A vacancy–beryllium defect pair (Va(C)–Be(C)) in cubic C [#227] (charge -3, spin 1/2, about Cs symmetry, nucleus: C with 4 C at 1.49 to 1.55 Å, 1.49 Å from the atom with the most spin, mean of 2 alike) was studied in DD-PBE0 on HSE06 geometries, where its isotropic ¹³C hyperfine coupling a equals -10.4 MHz, its axial ¹³C hyperfine coupling b (A∥ = a + 2b) equals 0.80 MHz and its net spin on the atom (in its Voronoi cell) equals -0.003 electrons.
Within HSE, the tantalum interstitial (Ta(i)) in 4H-CSi [#186] (4H polytype, charge +2, spin 1/2, about Cs symmetry, nucleus: C with 4 Si at 1.84 to 1.89 Å, 3.96 Å from the atom with the most spin, mean of 2 alike) is found to have an isotropic ¹³C hyperfine coupling a of 17.5 MHz, an axial ¹³C hyperfine coupling b (A∥ = a + 2b) of 1.40 MHz, a net spin on the atom (in its Voronoi cell) of 0.013 electrons, a net s spin on the atom (in its PAW sphere) of 0.003 electrons and a net p spin on the atom (in its PAW sphere) of 0.006 electrons.